- Sc2SSe2 [No. 187]: MACE-MPA-0 (machine-learned potential) elastic constant C44 10.25 GPa, Poisson's ratio (Hill average) 0.345, longitudinal speed of sound in a polycrystal 4.733 km/s, transverse speed of sound in a polycrystal 2.305 km/s, elastic Debye temperature 262.1 K
- chromium thiophosphate [No. 12], -0.75% biaxial strain in the (001) plane: RPBE net magnetic moment 0.5 μB per atom
- Ta2NbAl9 [No. 69], +0.8% uniaxial strain along [001]: PBE longest distance from Ta to its first shell of neighbours 2.891 Å, mean transverse strain -0.107 %
- WC-type molybdenum phosphide, +2.4% biaxial strain in the (0001) plane: SevenNet-l3i5 (machine-learned potential) energy relative to the unstrained cell 14.44 meV/atom, mean in-plane stress, positive in tension 6.492 GPa
- Mg4As2O9 [P-3], P-3 order with 67% unlike pairs: HSE06+D3(BJ)-ATM (remark: doubtful: it includes the strain energy of another functional's geometry) energy relative to the P-3c1 order with 50% unlike pairs 69.73 meV/atom
- CuZnSn2O6 [No. 146]: SevenNet-0 (machine-learned potential) (remark: without LO-TO splitting) highest zone-center phonon frequency 557 cm⁻¹
- HZO [No. 115], +0.8% uniaxial strain along [110]: PBEsol energy relative to the unstrained cell 0.881 meV/atom, uniaxial stress, positive in tension 3.540 GPa
- In6GaAlN8 [No. 156], +1.5% biaxial strain in the (0001) plane: LDA hole mass (harmonic mean over directions) 0.219 m_e, energy relative to the unstrained cell 5.508 meV/atom, mean in-plane stress, positive in tension 4.347 GPa
- FeNiCl4 [No. 12], -0.8% uniaxial strain along [010]: rev-vdW-DF2 longest distance from Cl to its first shell of neighbours 2.441 Å, mean transverse strain 0.212 %
- TiGeO4 [No. 65]: PBEsol formation energy -2.4 eV per atom
- ZrW2TiSi4 [No. 25], at 16 GPa: LDA density of states within about 0.2 eV of the Fermi level 0.364 states/eV per atom
- Lu4GaNbO10 [Cc]: PBE density 7.135 g/cm³, mean distance to the nearest neighbour 1.963 Å, lattice constant a 14.89 Å, lattice constant b 6.954 Å, lattice constant c 10.76 Å, β of the conventional cell 121.3 °